Computed values

| crystal | symmetry | case | theory | remark | result |
|---|---|---|---|---|---|
| amorphous HfO2 on amorphous InGa3Zn2O8 | - | O vacancy with added N (charge +5; 0.3 Å into the amorphous InGa3Zn2O8 from the interface; nearest its centre are N at 0.0 Å, O at 1.2 Å and O at 1.3 Å) in a stack | PBEsol on HSE06 geometries | atoms' shifts narrowly missed their lab check; one small model of the interface; includes a wider rearrangement of the stack; atoms move off their sites | Zn 2p ΔBE due to the defect (initial state, single atom, r = 2.9 Å from the defect centre) 1.02 eV; O 1s ΔBE due to the defect (initial state, single atom, r = 2.9 Å from the defect centre) 1.18 eV; O 1s ΔBE due to the defect (initial state, single atom, r = 3.0 Å from the defect centre) 0.80 eV; O 1s ΔBE due to the defect (initial state, single atom, r = 3.2 Å from the defect centre) 0.55 eV; Hf 4f ΔBE due to the defect (initial state, single atom, r = 3.2 Å from the defect centre) 0.83 eV; defect-induced initial-state O 1s binding-energy shift for one atom 3.6 Å from the defect center (lower-valued of 2 site types at that distance) 0.45 eV |
| zinc blende GaP | - | Si$_{\mathrm{Ga}}$-v$_{\mathrm{P}}$, charge +1, spin 1/2, about Cs symmetry, nucleus: Ga with 4 P at 2.35 to 2.39 Å, 3.91 Å from the atom with the most spin, mean of 2 alike | DD-PBE0 on HSE06 geometries | this charge is never the stable one | integrated spin magnetization in the atom's Voronoi volume 0.023 electrons |
| cation-terminated In$_{0.5}$Ga$_{0.5}$As(001)/Al$_2$O$_3$ heterostructure | - | Ga atom (bonded to 2 O at 1.84 to 1.85 Å and 2 As at 2.42 to 2.46 Å; 1.9 Å from the defect's centre; 0.9 Å into the In0.5Ga0.5As from the interface) at an O vacancy (charge +2; at the interface) in a stack | HSE06 ΔSCF | atoms' shifts narrowly missed their lab check; one small model of the interface; the alloy is an ordered stand-in | ΔBE(Ga 2p) vs. the interior average of defect-free In$_{0.5}$Ga$_{0.5}$As 0.03 eV |
| single Pd adatom on monolayer MoTe$_2$ | - | - | r²SCAN+rVV10 | this method missed its lab check on metal adatoms | ΔE$_{ads}$ from the free atom (negative = exothermic) -2.867 eV |
| an As dangling bond (backed by two Ga and one As) near the interface of Al2O3 on As-terminated GaAs(001) | - | 1.2 Å into the GaAs from interface 1, the upper As-terminated (001) face of GaAs against Al2O3, total charge 0, reaction: among the atoms of As• + HCl, a step that breaks Cl-H and forms As-H | DFT-r2SCAN | one path at one site in one model; not checked against measurements | energy of the initial state relative to the neutral passivated site alone and a free H atom -1.28 eV; energy of the final state relative to the neutral passivated site alone and a free H atom -3.05 eV |
| Pd$_2$Si | P$\bar{6}$2m | Ni$_{\mathrm{Pd}}$ center, most stable of the symmetry-inequivalent sites, chemical-potential limits from the pure elements or the onset of spontaneous vacancies, other compounds neglected | optB86b-vdW on r²SCAN geometries | not checked against measurements | solution energy of Ni under Pd-rich conditions, relative to bulk Ni 0.28 eV; solution energy of Ni under Si-rich conditions, relative to bulk Ni -0.74 eV |
| wurtzite GaN | P6$_3$mc | Ca$_{\mathrm{Ga}}$-H$_{\mathrm{i}}$, charge state 0 | DFT-r2SCAN | - | Bader effective charge of an individual N atom at a distance of 0.6 Å from the defect center -1.57 e; Bader effective charge of an individual Ga atom at a distance of 2.1 Å from the defect center 1.60 e; average net Bader charge of 2 gallium atoms at a distance of 2.2 Å from the defect centre 1.59 e; Bader effective charge of an individual N atom at a distance of 3.1 Å from the defect center -1.62 e; Bader effective charge of an individual N atom at a distance of 3.2 Å from the defect center -1.67 e; mean Bader charge on the 3 N atoms in the lower-valued of 2 groups at 3.3 Å from the defect centre -1.65 e |
| a-Ga-Zn-O (cation ratio Ga:Zn = 2:1) | - | Zn atom (neighbours O at 1.91, 1.93, 1.99 and 2.05 Å; nearest metal Zn at 2.97 Å; 2.57 Å from the defect) at interstitial H (charge +1; as a hydroxyl; nearest metals Ga at 2.4 Å, Ga at 2.6 Å, Zn at 2.6 Å, Ga at 2.6 Å and Zn at 3.2 Å) | HSE06 ΔSCF on r²SCAN geometries | not checked against measurements; a learned potential made the glass; without the cell's charged background, about 0.2 eV higher per unit of positive charge | Zn 2p core-level binding energy shift relative to the Zn average in the defect-free film -0.19 eV |
| wurtzite AlN | P6$_3$mc | Ge$_{\mathrm{Al}}$-v$_{\mathrm{N}}$, charge -1, spin 1/2, about Cs symmetry, nucleus: N with 4 Al at 1.86 to 1.92 Å, 3.57 Å from the atom with the most spin, mean of 2 alike | r²SCAN on HSE06 geometries | this charge is never the stable one; in a test radical the isotropic part was over 25% off the all-electron value | ¹⁴N Fermi contact hyperfine constant 26.2 MHz; ¹⁴N dipolar HFCC A$_{dip}$ (A∥ = A$_{iso}$ + 2A_dip) 2.89 MHz |
| C | Fd-3m | Si on C's site next to interstitial C, charge +1, spin 1/2, about Cs symmetry, nucleus: C with 3 C at 1.30 to 1.40 Å, part of the defect, 1.3 Å from the atom with the most spin | PBEsol on HSE06 geometries | - | A$_{iso}$(¹³C) -14.5 MHz; axial component b of the carbon-13 hyperfine tensor (A∥ = a + 2b) -0.31 MHz; integrated spin magnetization in the atom's Voronoi volume 0.024 electrons |
| a-HfF$_4$ | - | ligand transfer F* + TiCl4 → Cl* + TiFCl3, which hands Cl to a top Hf atom (originally bonded to 6 F), surface area of 1.39 nm² per cell | transition-state theory on r²SCAN+rVV10 | this method missed its lab check on barriers; a higher saddle may lie on the way; a lower path may exist; one site of one small amorphous model; the products lie above the transition state | log10 of the surface reaction rate constant in s⁻¹ at 150 °C, from the adsorbed state 10.3; log10 of the surface reaction rate constant in s⁻¹ at 250 °C, from the adsorbed state 10.7; log10 of the surface reaction rate constant in s⁻¹ at 350 °C, from the adsorbed state 10.9 |
| 4H-SiC(0001):OH, with a 1:1 ratio of OH to top-layer Si atoms | - | ordered monolayer of the aminosilane C10H17NSi (O-H* + R-SiMe2(NMe2) → O-SiMe2R* + HNMe2, R = phenyl), 2.04 molecules/nm², 1 per cell | rev-vdW-DF2 | on the hexagonally stacked one of this polytype's two terraces; the reference surface relaxed to a lower form | average number of bonds formed with the substrate 1 per molecule; bond distance between the adsorbate Si and the surface O 1.67 Å |
| amorphous phase of In-Ga-Zn-O with 2:1:2 cation stoichiometry | - | O atom (bonded to 2 In, 1 Ga and 1 Zn; 3.93 Å from the defect) at an O vacancy (charge +2; the missing O was bonded to 2 In and 1 Zn; nearest metals In at 2.3 Å, Zn at 2.6 Å, Zn at 2.8 Å, In at 2.9 Å and Zn at 3.2 Å) | LAK on r²SCAN geometries | such values missed their lab check; a learned potential made the glass | ¹⁷O QCC (C_Q) -1.55 MHz |
| overlayer of F adatoms on the Al/Cu-terminated θ-phase CuAl$_2$(101) surface | - | in-plane cell area 1.41 nm² | rev-vdW-DF2 | lies above a mixture of thinner and denser layers in rev-vdW-DF2 | work function at a coverage of 4.3 per nm² 5.54 eV; mean Bader charge per adsorbate at 4.3 per nm² -0.89 e |
| zircon-type HfSiO$_4$ | - | vanadium atom occupying a Hf lattice site, charge -1, spin 1, about Cs symmetry, nucleus: O with 1 Si at 1.62 Å, 1 Hf at 2.10 Å and 1 V at 2.28 Å, 2.28 Å from the atom with the most spin | DD-PBE0 on HSE06 geometries | the sign means little, as η is near 1 | ¹⁷O C$_Q$ 3.00 MHz |
| a-Ga-Zn-O (cation ratio Ga:Zn = 1:5) | - | Zn atom (neighbours O at 1.92, 1.99 and 2.03 Å; H at 1.71 Å; nearest metal Zn at 2.93 Å; 1.71 Å from the defect) at an O vacancy holding one H (charge 0; as H on metal; the missing O was bonded to 5 Zn; nearest metals Zn at 2.0 Å, Zn at 2.2 Å, Zn at 2.2 Å, Zn at 2.4 Å and Zn at 2.5 Å) | LAK on r²SCAN geometries | a learned potential made the glass; it may ionize in a larger cell; this form is never the stable one in HSE06 | l = 0 component of the spin population in the atom's PAW augmentation sphere 0.003 electrons; n$_p$↑ − n$_p$↓ within the atomic PAW sphere 0.006 electrons; d spin density integrated over the atom's PAW sphere 0.002 electrons |
| beta-Si$_3$N$_4$ | P6$_3$/m | Mg$_{\mathrm{Si}}$-Mg$_{\mathrm{Si}}$, charge state -2 | DFT-r2SCAN | such values missed their lab check | N 1s binding energy shift relative to defect-free bulk in the initial-state approximation (single atom 1.4 Å from the defect centre) -0.08 eV; N 1s binding energy shift relative to defect-free bulk in the initial-state approximation (single atom 2.0 Å from the defect centre) -2.40 eV; N 1s BE(defective) − BE(pristine), initial state only, 2-atom mean for the lower-valued of 2 kinds of site at 2.6 Å from the defect centre -2.61 eV; initial-state N 1s core-level binding energy shift relative to the pristine crystal for an atom 2.6 Å from the defect center (higher value of 2 inequivalent site types at that distance) 2.22 eV; initial-state N 1s ΔBE referenced to the defect-free host (1 atom, distance to defect center 3.0 Å, algebraic minimum over 2 nonequivalent sites at that distance) -2.57 eV; initial-state N 1s core-level binding energy shift relative to the pristine crystal for an atom 3.0 Å from the defect center (higher value of 2 inequivalent site types at that distance) -2.42 eV |
| a-In-Ga-O (cation ratio In:Ga = 2:1) | - | O atom (bonded to 1 In and 2 Ga; 3.01 Å from the defect) at interstitial H (charge -1; as a hydroxyl; nearest metals Ga at 2.4 Å, In at 2.7 Å, In at 2.8 Å, Ga at 2.8 Å and In at 3.0 Å) | DFT-r2SCAN | not checked against measurements; a learned potential made the glass; it may ionize in a larger cell; metals trap two of the electrons, and in HSE06 such forms are almost never as stable as charge +1; without the cell's charged background, about 0.2 eV higher per unit of positive charge; with the core hole its sign may differ | initial-state O 1s core-level binding energy shift relative to the O average in the defect-free film 0.19 eV; O 1s binding energy shift in the initial-state approximation, relative to the same atom without the defect 0.11 eV |
| AlSb | F$\bar{4}$3m | primary knock-on aluminum atom, PKA bonded to 4 Sb, 144-atom supercell, T = 0 K, recoil about 3° off [111] and 3° from the direction to a bonded neighbor, impact parameter 0.1 Å with the Sb atom 2.7 Å ahead, single trajectory at a PKA energy of 13.1 eV | r²SCAN molecular dynamics | - | ΔE$_{pot}$ at 3.5 fs (relative to the pristine crystal) 0.64 eV; ΔE$_{pot}$ at 4.69 fs (relative to the pristine crystal) 1.28 eV; ΔE$_{pot}$ at 7.2 fs (relative to the pristine crystal) 3.57 eV; ΔE$_{pot}$ at 11.94 fs (relative to the pristine crystal) 10.10 eV; ΔE$_{pot}$ at 15.8 fs (relative to the pristine crystal) 10.28 eV; ΔE$_{pot}$ at 24.23 fs (relative to the pristine crystal) 1.27 eV |
| beta-Ga2O3 | C2/m | N on O's site next to Zn on Ga's site, in its lowest form at each charge | DFT-HSE06 | the pair may not be bound; its two charges lie on unlike sites or axes; not checked against measurements | trap level E$_t$ − E$_v$ (0/−) 2.20 eV; pressure coefficient of ε(0/-1) − E$_V$ 1 meV/GPa; linear pressure coefficient of E$_{CBM}$ − ε(0/-1) 45 meV/GPa |
| La$_2$Hf$_2$O$_7$ (amorphous) | - | reaction La-O + NH3 → La-NH2 + H-O of one molecule with one La-O bond, for cleavage of one typical La–O bond of length 2.55 Å, La center bound to 8 O, departing O bound to 1 Hf and 3 La, angles at O of 101°, 111° and 115° to the bond | PBE0-D3(BJ) on r²SCAN+rVV10 geometries | barely checked against measurements; a learned potential made the glass; other bonds change too; probably about 0.2 eV too low, to judge by coupled cluster on molecules; the search is unsure in glasses with a metal; the attacked bond doesn't fully break; includes a lasting rearrangement of the glass; a higher saddle may lie on the way | transition-state energy relative to the gas-phase molecule and pristine glass 1.51 eV |
| α-cristobalite SiO$_2$(101) surface with 4.9 single silanol groups/nm² | - | reaction O-AlMe2* + MeOH → O-AlMe(OMe)* + CH4 (co-reactant's ligand exchange; following O-H* + AlMe3 → O-AlMe2* + CH4; the grafted Al is bonded to one O and one OH of the surface), in-plane supercell area of 1.63 nm² | r²SCAN+rVV10 | not checked against measurements | initial-state adsorption energy ΔE$_{ads}$ (negative if energetically favourable) -1.05 eV; ΔE from infinitely separated reactants to infinitely separated products -1.02 eV; net energy change from isolated reactants to isolated products at the most favorable site examined -1.94 eV; energy of the adsorbed products relative to the separated reactants, prior to desorption -1.34 eV; energy of desorption of the volatile reaction product 0.32 eV |
| gas-phase reaction HfCpCl3 + Si(OH)(OSiH3)3 → Hf(OH)Cl3 + Si(OSiH3)3(cyclo[CHCHCHCHCH]) | - | second reactant: a molecular model of a lone silanol; surface modeled: silica | PBE0-D3(BJ)//ωB97X-D3(BJ) | not checked against measurements | ΔH$_r$(T = 298 K) 107.5 kJ mol⁻¹ |
| gaseous TaCl4(hfac)⁺ | - | doublet, cation of: tetrachloro(hexafluoroacetylacetonato)tantalum | ωB97X-D3(BJ) | - | ZPE correction 1.972 eV |